{"formula": "rhombohedral InAuO2", "sg": "R-3m", "case": "-2% uniaxial deformation along [11-20]", "xc": "DFT (r2SCAN)", "mean atomic volume [A^3/atom]": 14.7}
{"formula": "trigonal Nb3CS2", "sg": "P-3m1", "case": "at p = 12 GPa", "xc": "PET-OMat-S (machine-learned potential)", "mean atomic volume [A^3/atom]": 13.9}